| Formula | Case | Functional | Isotropic ¹⁷O HFCC [MHz] | Anisotropic ¹⁷O hyperfine coupling constant b (A∥ = a + 2b) [MHz] | Oxygen-17 quadrupole coupling constant (QCC) [MHz] | EFG asymmetry parameter η | ∫(ρ↑ − ρ↓) dV over the atom's Voronoi cell [electrons] | Spin-up minus spin-down s occupation in the atom's PAW sphere [electrons] |
|---|---|---|---|---|---|---|---|---|
| monoclinic hafnium(IV) oxide | pair made of a copper interstitial and a substitutional indium impurity at the hafnium site, charge +1, spin 1/2, about C1 symmetry, nucleus: O with 1 Cu at 1.91 Å, 2 Hf at 2.09 to 2.18 Å and 1 In at 2.24 Å, 1.91 Å from the atom with the most spin | HSE06 hybrid DFT | -42.3 | -15.2 | -3.13 | 0.89 | 0.084 | 0.005 |